Calculated properties

We ran r²SCAN on an O atom (bonded to 1 In, 2 Ga and 1 Zn; 2.70 Å from the defect) at an O vacancy (charge 0; the missing O was bonded to 2 Ga and 1 Zn; nearest metals Ga at 1.3 Å, Zn at 1.9 Å, Ga at 2.5 Å, Ga at 3.1 Å and Zn at 3.4 Å) in amorphous InGaZnO4 (remark: such values missed their lab check; a learned potential made the glass) and found that its quadrupole coupling C_Q of ¹⁷O is 2.75 MHz and its field-gradient asymmetry η is 0.87.